a-In–Ga–Zn–O with cation ratio In:Ga:Zn = 10:1:1, In atom (neighbours O at 2.02, 2.09, 2.10 and 2.11 Å; nearest metal Zn at 3.36 Å; 2.11 Å from the defect) at an O vacancy (charge +2; the missing O was bonded to 3 In; nearest metals In at 2.1 Å, In at 2.3 Å, In at 2.5 Å, In at 2.9 Å and In at 3.4 Å)
functional: DFT (r2SCAN)
remark: not checked against measurements; a learned potential made the glass; without the cell's charged background, about 0.2 eV higher per unit of positive charge; with the core hole its sign may differ
initial-state In 1s binding-energy shift (relative to its element's mean in the defect-free film): 0.76 eV
initial-state In 1s binding-energy shift (relative to the same atom without the defect): 0.76 eV

a-In–Ga–Zn–O with cation ratio In:Ga:Zn = 4:1:1, In atom (bonded to 6 O; to 5 O without the defect; 3.91 Å from the defect) at interstitial H (charge -1; as H on metal; nearest metals In at 1.8 Å, In at 2.0 Å, In at 2.4 Å, In at 3.2 Å and In at 3.6 Å)
functional: DFT (r2SCAN)
remark: not checked against measurements; a learned potential made the glass; the structure isn't a minimum in HSE06; usually not the lowest form at this charge; includes a lasting rearrangement of the glass; without the cell's charged background, about 0.2 eV higher per unit of positive charge; with the core hole its sign may differ
initial-state In 1s binding-energy shift (relative to its element's mean in the defect-free film): -0.13 eV
initial-state In 1s binding-energy shift (relative to the same atom without the defect): -0.27 eV

a-In–Ga–Zn–O with cation ratio In:Ga:Zn = 3:1:2, In atom (bonded to 6 O; 2.84 Å from the defect) at interstitial H (charge +1; as a hydroxyl; nearest metals Ga at 2.7 Å, In at 2.8 Å, In at 2.8 Å, In at 2.8 Å and Zn at 2.9 Å)
functional: DFT (r2SCAN)
remark: not checked against measurements; a learned potential made the glass; includes a lasting rearrangement of the glass; without the cell's charged background, about 0.2 eV higher per unit of positive charge; with the core hole its sign may differ
initial-state In 1s binding-energy shift (relative to its element's mean in the defect-free film): 0.28 eV
initial-state In 1s binding-energy shift (relative to the same atom without the defect): -0.05 eV

non-crystalline InGaZnO4, In atom (bonded to 6 O; to 5 O without the defect; 2.56 Å from the defect) at interstitial H (charge -1; as a hydroxyl; nearest metals Ga at 2.5 Å, In at 2.6 Å, Zn at 2.8 Å, Zn at 2.9 Å and In at 3.1 Å)
functional: DFT (r2SCAN)
remark: not checked against measurements; a learned potential made the glass; it may ionize in a larger cell; metals trap two of the electrons, and in HSE06 such forms are almost never as stable as charge +1; without the cell's charged background, about 0.2 eV higher per unit of positive charge; with the core hole its sign may differ
initial-state In 1s binding-energy shift (relative to its element's mean in the defect-free film): -0.04 eV
initial-state In 1s binding-energy shift (relative to the same atom without the defect): -0.44 eV